Compound & Case & Theory & Shortest Ta–Cl bond length (central atom to ligand) [Å] & Longest centre–ligand distance r$_{max}$(Ta–Cl) [Å] & R_Ta–O [Å] & Smallest Cl–Ta–Cl bond angle [deg] & Largest ∠Cl–Ta–Cl [deg] & Smallest angle between Ta–Cl and Ta–O bonds at the same Ta atom [deg] \\
\hline
gaseous TaCl4(OMe)⁺ & doublet, cation of: tetrachloro(methoxo)tantalum & ωB97X-D3(BJ) & 2.239 & 2.421 & 1.776 & 63 & 143 & 105 \\